DFT results

formula  space group  case  theory  remark  result
the asymmetric 50.1° grain boundary (2 -3 0)/(-2 8 -7) (Σ39) in L12 Ni3Si  -  -  PBEsol + Landauer transport  the same calculation in r2SCAN missed its lab check on pure metals' clean boundaries  specific resistance 9.07 fΩ m²; mean electron reflection probability (incident from the (2 -3 0) grain) 72.2 %; mean electron reflection probability (incident from the (-2 8 -7) grain) 72.5 %; Landauer conductance per area 0.07977 ×10¹⁵ S/m²
near-interfacial O_i defect in a SiO2/Si3N4 stack  -  2.9 Å into the amorphous Si3N4 from interface 1, bonded to 2 Si at charge +1, bonded to 2 Si at charge -2  hybrid DFT (HSE06)  one site in one model  net spin moment (charge state -1) 1 μB; length of the O atom's shortest bond, to Si (charge state -1) 1.616 Å; intrinsic atomic orbital (IAO) charge of the O atom (charge state -1) -0.91 e; largest Hirshfeld spin of one atom, on Si (charge state -1) 0.25 μB
amorphous In-Zn oxide (In:Zn = 5:1)  -  O atom (bonded to 4 In; 3.26 Å from the defect) at interstitial H (charge -1; as a hydroxyl; nearest metals Zn at 2.4 Å, Zn at 2.5 Å, In at 2.7 Å, In at 2.7 Å and In at 3.5 Å)  DFT (r2SCAN)  not checked against measurements; a learned potential made the glass; it may ionize in a larger cell; metals trap two of the electrons, and in HSE06 such forms are almost never as stable as charge +1; includes a lasting rearrangement of the glass; without the cell's charged background, about 0.2 eV higher per unit of positive charge; with the core hole its sign may differ  initial-state O 1s binding-energy shift (relative to its element's mean in the defect-free film) 0.14 eV; initial-state O 1s binding-energy shift (relative to the same atom without the defect) -0.23 eV
amorphous Al2O3 with 7.2 OH/nm²  -  reaction [C4H10O3P]* + Mo(cht)(CO)3 → [C4H10O3P]Mo(cht)(CO)2* + CO (Mo(cht)(CO)3 = tricarbonyl(cycloheptatriene)molybdenum) at a full inhibitor layer of butylphosphonic acid (bound by BuPO3H2 + OH* → PC4H10O3* + H2O; 5.4 per nm²), less one molecule per cell,, 1.11 nm² cell  rev-vdW-DF2//r²SCAN+rVV10  not checked against measurements; an unconfirmed saddle; one patch of a glass that a learned potential made; the reference layer relaxed to a lower form; the slab has a lower form  transition-state energy (relative to the separated reactants) 1.66 eV; activation barrier (from the adsorbed state) 2.34 eV
gas-phase dissociative ionization e⁻ + AlH2(OtBu) → AlH(OtBu) + H⁺ + 2 e⁻  -  -  r²SCAN-D4//ωB97X-D3(BJ)  not checked against measurements  thermochemical threshold energy at 0 K 16.99 eV
the transition state in the aqueous cleavage of the Si-Cl bond of SiCl(OH)2-Cl by OH⁻  -  3 further explicit waters, etchant at 1 mol/L, direct path with no adduct; at this point: Si-O forms, Si-Cl breaks and 3 H transfers  ωB97M-V/SMD//B3LYP-D4  -  Si-Cl Wiberg bond order (bond to the leaving group) 0.62; intrinsic atomic orbital charge on the central Si 1.57 e; intrinsic atomic orbital charge on the leaving Cl -0.52 e; Si-O Wiberg bond order (forming bond) 0.22
pair of neutral As and Ag atoms in vacuum  -  lowest electronic state found, spin-unrestricted  scalar-relativistic r²SCAN  -  expectation value of S² (0.8 Å apart) 0.00; expectation value of S² (0.9 Å apart) 0.00; expectation value of S² (1 Å apart) 2.01; expectation value of S² (1.1 Å apart) 2.01; expectation value of S² (1.2 Å apart) 2.01; expectation value of S² (1.3 Å apart) 2.01
Mo  Im-3m  free-standing (100) nanofilm (thickness 0.63 nm), 4 atomic layers, with 10.1 F atoms/nm² adsorbed in an ordered layer on the top face  RPBE on rescaled r²SCAN geometries  -  density of states at the Fermi level (per atom of the conductor) 0.689 states/(eV atom)
reaction IrF5* + AlH3F* → IrHF5* + AlH2F* on the Al/Ir-terminated IrAl(110) surface  -  -  harmonic transition-state theory on RPBE//rev-vdW-DF2  only an estimate, as no saddle converged  log10 of the forward rate constant in s⁻¹ (200 °C, per site at unit coverages) 0.2; log10 of the forward rate constant in s⁻¹ (300 °C, per site at unit coverages) 2.4; log10 of the forward rate constant in s⁻¹ (400 °C, per site at unit coverages) 3.9
H-passivated Si(110) (one H per top Si atom) in which 9.6 H/nm² have been swapped for Cl  -  1.25 nm² cell  r²SCAN+rVV10  -  number of broken back bonds in the cell 0.0
gaseous Rh(dmae)  -  name: (2-dimethylaminoethoxo)rhodium  ωB97M-V//ωB97X-D3(BJ)  not checked against measurements; a ground state's spin is unsure; spin-contaminated  vertical ionization energy 6.47 eV; adiabatic ionization energy 6.29 eV; adiabatic electron affinity 0.33 eV
reaction Ir(acac)(CO)2* + O* → Ir(CH3C(O)CC(CH3)O)(CO)2* + OH* on Ir(111)  -  acac: acetylacetonate  harmonic transition-state theory on r²SCAN+rVV10//rev-vdW-DF2  the same calculation in rev-vdW-DF2 missed its lab check on barriers  log10 of the forward rate constant in s⁻¹ (200 °C, per site at unit coverages) -3.2; log10 of the forward rate constant in s⁻¹ (300 °C, per site at unit coverages) -0.6; log10 of the forward rate constant in s⁻¹ (400 °C, per site at unit coverages) 1.3; log10 of the backward rate constant in s⁻¹ (300 °C, per site at unit coverages) -0.2
gas-phase dissociative ionization e⁻ + SiPh(OMe) → Si(OMe)⁺ + Ph + 2 e⁻  -  -  r²SCAN-D4//ωB97X-D3(BJ)  not checked against measurements  thermochemical threshold energy at 0 K 9.80 eV
Ti5Si3  P63/mcm  W on Ti's site, the lowest of the inequivalent sites, rich limits set by the pure elements or spontaneous vacancies, ignoring other compounds  DFT (r2SCAN)  not checked against measurements  solution energy (Ti-rich, W from bulk W) 0.50 eV; solution energy (Si-rich, W from bulk W) -0.80 eV
Σ3 (552)/(112)[1-10] asymmetric tilt grain boundary in fcc Al  -  -  DFT (r2SCAN)  -  shortest Al-Al distance 2.72 Å
2H-WSe2  -  Ni-for-W substitution  DD-RSH-CAM  less sure for a partly filled d or f shell; this method missed its lab check  transition level above valence band (0/-1) 0.52 eV; transition level below conduction band (0/-1) 0.99 eV; transition level above valence band (-1/-2) 1.16 eV; transition level below conduction band (-1/-2) 0.35 eV
W5Si3  I4/mcm  Si on the W site, site of multiplicity 4 and symmetry -42m  r²SCAN + dilute-defect thermodynamics with r²SCAN vibrations  not checked against measurements  log10 of the equilibrium concentration per lattice site at 400 °C (stoichiometric crystal) -10.4; log10 of the equilibrium concentration per lattice site at 400 °C (0.2 at.% excess Si) -4.2; log10 of the equilibrium concentration per lattice site at 400 °C (0.2 at.% excess W) -12.7
Cu  Fm-3m  substitutional-interstitial W-B pair (W on the Cu site), 108-site supercell  RPBE on rescaled r²SCAN geometries  not checked against measurements; the lone B has another site of nearly the same energy  binding energy (of the most stable configuration found, positive if they attract) 0.670 eV
freestanding HfO2 membrane with (110) faces and 16 cation layers, derived from the monoclinic P21/c polymorph  -  bare  PBEsol on r²SCAN+rVV10 geometries  not checked against measurements  surface energy (mean of both faces) 1.53 J/m2; energy relative to the bulk monoclinic (P21/c) phase 226.2 meV per cation; magnitude of the difference between its faces' vacuum levels 0.00 eV
amorphous SiO2 with 4.1 OH groups/nm²  -  C atom (in a molecule with no bond to the surface; bonded to H and 2 N; C-N 1.33 Å) of intact adsorbed 1,2,4-triazole, coverage 0.69 per nm²  PBEsol ΔSCF on r²SCAN+rVV10 geometries  not checked against measurements; one small patch, and a learned potential made the glass; the surface is metastable, as it has a lower form  core-level C 1s binding-energy shift (relative to C bonded to H and 2 N in gaseous triazole, 1.32 and 1.34 Å from its heavy neighbours) 0.06 eV
Os  P63/mmc  -  r²SCAN + spin-orbit coupling  not checked against measurements  ballistic conductance per area (across the (0001) plane) 1.37 ×10¹⁵ S/m²; ballistic conductance per area (across the (10-10) plane) 1.07 ×10¹⁵ S/m²; ballistic conductance per area (across the (11-20) plane) 1.10 ×10¹⁵ S/m²; ballistic conductance per area (across the (10-11) plane) 1.28 ×10¹⁵ S/m²; ballistic conductance per area (mean over all planes) 1.28 ×10¹⁵ S/m²
c-CH2CH2CH2CH2CH2/Ru(0001)  -  -  RPBE//rev-vdW-DF2  the same calculation in rev-vdW-DF2 missed its lab check  adsorption energy (negative if bound) 0.37 eV; formation energy (against CH4(g) and H2(g)) 4.48 eV
the gas-phase dissociation GaH2(OMe)⁺ → GaH(OMe) + H⁺  -  -  ωB97M-V//ωB97X-D3(BJ)  not checked against measurements  dissociation energy at 0 K 7.46 eV
dissociation of adsorbed CCN into adsorbed C2 and N on the Al/Co-terminated CoAl(110) surface  -  -  harmonic transition-state theory on optB88-vdW//rev-vdW-DF2  the same calculation in rev-vdW-DF2 missed its lab check on barriers  log10 of the forward rate constant in s⁻¹ (200 °C) -3.5; log10 of the forward rate constant in s⁻¹ (300 °C) -0.9; log10 of the forward rate constant in s⁻¹ (400 °C) 1.0